Computed values

Si(100)-(2×1) with one OH and one H on each dimer, all OH on the same side of the dimer row, recoil ejection of H from the surface, H recoil perpendicular to and away from the surface, site 0.64 Å below the outermost atom, 1 H–Si surface bond, cell area 1.18 nm², 0 K by DFT (r2SCAN) => length of the H-Si bond anchoring it to the surface prior to recoil 1.49 angstrom, Bader partial charge on the recoil hydrogen atom before it is kicked -0.61 e